Calculated properties

With one-shot HSE06 on r2SCAN+rVV10 orbitals and geometries, we obtain for an isolated slab of 6 cation layers cut parallel to the (-201) plane of β-Ga₂O₃ (space group C2/m) (indices based on a 12.2 × 3.0 × 5.8 Å unit cell, 2×1 supercell, coverage of 2 H₂O per 45 Å² on each side) (remark: not checked against measurements) an energy relative to the bulk β (C2/m) phase and free H2O at 0 K of -11.9 meV per cation.